Calculated properties

GeCl3 (No. 167) / DFT (r2SCAN) / formation enthalpy -0.74 eV atom⁻¹